compound & functional & remark & activation energy in the easiest direction minus the bulk value [eV] & Q_gb,min − Q_bulk + E_seg [eV] \\
\hline
intergranular diffusion of Bi along the Σ5 (310)[001] symmetrical tilt boundary in fcc Rh & DFT (r2SCAN) & this method missed its lab check; may depend on the cell's width & -1.03 & -2.18 \\